DFT results

[r²SCAN+rVV10] rock-salt CaPo: surface energy of the most stable (111) termination = 0.914 J/m2
[DFT-r2SCAN] Ni₂Rh₃ [C2/m]: net magnetization = 0.7 μ_B/atom
[DFT-r2SCAN] CsCl-type GdCd [Pm-3m], (110) surface (remark: on (110), nearest to Cd and Gd): r2SCAN activation energy for dissociation of adsorbed H₂O = 0.39 eV, DFT-r2SCAN energy of side-by-side H₂O dissociation products = -2.20 eV, transition-state energy ETS for dissociative adsorption of H₂O (r²SCAN) = -0.424 eV
[DFT-HSE06] NaTbO₂ [I4₁/amd] (remark: 4f levels left out): calculated smallest direct gap = 5.65 eV
[r²SCAN+rVV10] LiAc₂Ge₃ [Fmmm]: bulk modulus = 65 GPa
[the study of adsorption in HSE06+D4 (starting from r²SCAN's structures)] MgIn₂Te₄ (110) surface [I4̄]: HSE06+D4 adsorption energy of hydrogen = 0.51 eV
[DFT-r2SCAN] Nb₂C (011̄3) surface [P3̄m1]: γ_surf = 2.8 J/m2
[DFT-r2SCAN] Sr₅Al₆O₁₄ (110) surface [Cmc2₁]: γ_surf = 1.2 J/m2